First-principles data

ZnGeI4, sheet / PET-OMat-S (machine-learned potential) / wavenumber of the lowest-lying optical phonon at the Brillouin zone centre (negative if imaginary): 25.36 1/cm
In7AlN3Sb5 (P3m1) / PET-OMat-S (machine-learned potential) / wavenumber of the lowest-lying optical phonon at the Brillouin zone centre (negative if imaginary): -208.3 1/cm
LaOBiS2 (P4/nmm), -0.75% uniaxial strain along [110] / PBE+D3(BJ) / wavenumber of the lowest-lying optical phonon at the Brillouin zone centre (negative if imaginary): -27.73 1/cm
BeZnS2 (R-3m) / SevenNet-0 (machine-learned potential) / wavenumber of the lowest-lying optical phonon at the Brillouin zone centre (negative if imaginary): -77.26 1/cm
elemental silicon-XII, +1% biaxial strain parallel to (0001) / DFT-PBEsol / wavenumber of the lowest-lying optical phonon at the Brillouin zone centre (negative if imaginary): 124.6 1/cm
InSr2VO6 (#123) / PET-MAD-S 1.6 (machine-learned potential) / wavenumber of the lowest-lying optical phonon at the Brillouin zone centre (negative if imaginary): -426.5 1/cm
SnSi3 (#115) / DFT-PBE / wavenumber of the lowest-lying optical phonon at the Brillouin zone centre (negative if imaginary): 97.99 1/cm
V3PdCu3Zn (#99) / PET-MAD-S 1.6 (machine-learned potential) / wavenumber of the lowest-lying optical phonon at the Brillouin zone centre (negative if imaginary): 124.2 1/cm
tellurium-I, under uniaxial strain of +2% in the [1-100] direction / PBE+D3 / wavenumber of the lowest-lying optical phonon at the Brillouin zone centre (negative if imaginary): 82.86 1/cm
cadmium(II) chloride (#166), under uniaxial strain of -0.75% in the [1-100] direction / DFT (LDA) / wavenumber of the lowest-lying optical phonon at the Brillouin zone centre (negative if imaginary): 143.5 1/cm
SnSi5Ge6 (#156) / SevenNet-l3i5 (machine-learned potential) / wavenumber of the lowest-lying optical phonon at the Brillouin zone centre (negative if imaginary): 34.68 1/cm
HgZnSeTe (R3m) / PET-MAD-S 1.6 (machine-learned potential) / wavenumber of the lowest-lying optical phonon at the Brillouin zone centre (negative if imaginary): 30.22 1/cm
Sn4SSeTe2 (#10) / PET-OMat-S (machine-learned potential) / wavenumber of the lowest-lying optical phonon at the Brillouin zone centre (negative if imaginary): -55.61 1/cm
Y2Sc2Al3N7 (#166) / PET-MAD-S 1.6 (machine-learned potential) / wavenumber of the lowest-lying optical phonon at the Brillouin zone centre (negative if imaginary): 78.19 1/cm
Ge2SSe, sheet / DFT-PBEsol (remark: doubtful: it relaxed to a cell whose proportions differ from the given one's by over 8%) / wavenumber of the lowest-lying optical phonon at the Brillouin zone centre (negative if imaginary): 74.54 1/cm
B2NP (#160), -2.4% biaxial (0001) strain at constant perpendicular cell length / GFN1-xTB (tight binding) / wavenumber of the lowest-lying optical phonon at the Brillouin zone centre (negative if imaginary): 278.2 1/cm
sulphur (#152) / DFT-PBE / wavenumber of the lowest-lying optical phonon at the Brillouin zone centre (negative if imaginary): 57.17 1/cm
MgSn5O6 (#8) / PBE+D3(BJ) / wavenumber of the lowest-lying optical phonon at the Brillouin zone centre (negative if imaginary): 41.23 1/cm
hcp Cu (P63/mmc), -1.6% biaxial strain in the (0001) plane / MEAM (force field) / wavenumber of the lowest-lying optical phonon at the Brillouin zone centre (negative if imaginary): 104.3 1/cm
Mg5S4Te (R3m) / PET-MAD-S 1.6 (machine-learned potential) / wavenumber of the lowest-lying optical phonon at the Brillouin zone centre (negative if imaginary): 39.57 1/cm
titanium monosilicide (#65), +1.5% biaxial strain parallel to (010) / DFT-PBEsol / wavenumber of the lowest-lying optical phonon at the Brillouin zone centre (negative if imaginary): 165.2 1/cm
PtZn2 (#225) / DFT-PBE / wavenumber of the lowest-lying optical phonon at the Brillouin zone centre (negative if imaginary): 157.8 1/cm
Be2Zn2S3Se (#156) / PET-OMat-S (machine-learned potential) / wavenumber of the lowest-lying optical phonon at the Brillouin zone centre (negative if imaginary): 50.43 1/cm
Pb2HfTiO6 (#99) / MACE-MPA-0 (machine-learned potential) / wavenumber of the lowest-lying optical phonon at the Brillouin zone centre (negative if imaginary): 18.22 1/cm
Sb2S3 (C2/m), +3% biaxial strain in the (001) plane, other dimensions held / PBE+D3(BJ) / wavenumber of the lowest-lying optical phonon at the Brillouin zone centre (negative if imaginary): 30.54 1/cm
VWN2 (#164), constrained to the CrWN2 lattice / PET-OMat-S (machine-learned potential) / wavenumber of the lowest-lying optical phonon at the Brillouin zone centre (negative if imaginary): 180.2 1/cm
Ti3Cu2Ru (#59) / MACE-MPA-0 (machine-learned potential) / wavenumber of the lowest-lying optical phonon at the Brillouin zone centre (negative if imaginary): 86.75 1/cm
Cu3PS2Se2 (#5), sheared by +4.5% between the [100] and [010] axes / PET-OMat-S (machine-learned potential) / wavenumber of the lowest-lying optical phonon at the Brillouin zone centre (negative if imaginary): 57.96 1/cm
Ti2CO2 (#119), under uniaxial strain of +2% in the [100] direction / PET-MAD-S 1.6 (machine-learned potential) / wavenumber of the lowest-lying optical phonon at the Brillouin zone centre (negative if imaginary): 164.8 1/cm
MgCuP (P-62m) / PET-OMat-S (machine-learned potential) / wavenumber of the lowest-lying optical phonon at the Brillouin zone centre (negative if imaginary): 81.43 1/cm
VW2Si6 (#12) / PET-OMat-S (machine-learned potential) / wavenumber of the lowest-lying optical phonon at the Brillouin zone centre (negative if imaginary): 125.5 1/cm
ReMo3S8 (#187) / GFN1-xTB (tight binding) (remark: doubtful: it relaxed to a cell whose proportions differ from the given one's by over 8%) / wavenumber of the lowest-lying optical phonon at the Brillouin zone centre (negative if imaginary): 11.37 1/cm